| Crystal | Space group | Method | ⟨ε2^inter⟩ (800–2500 nm) |
|---|---|---|---|
| rhombohedral CaAu9Bi2 | No. 166 | r2SCAN meta-GGA | 42 |